Computed values

rev-vdW-DF2 predicts that the ligand-dissociation step Rh(cyclo[CCHCHCHCH])(CO)2* ⟶ Rh(CO)2* + cyclo[CCHCHCHCH]* at the Rh(111) surface (remark: the saddle has no imaginary mode on a rigid slab) has a Rh-C separation at the saddle point for the dissociating bond of 2.94 Å, a net adsorbate charge at the transition state from Bader analysis of -0.69 e and a ZPE correction to the forward barrier of -0.03 eV.